{"formula": "InGe3Te", "sg": "R-3m", "xc": "r2SCAN+rVV10", "ΔH_f [eV/atom]": -0.14}
{"formula": "TiTaRu2(111) slab", "sg": "Fm-3m", "xc": "PBEsol", "surface energy σ [J m-2]": 2.71}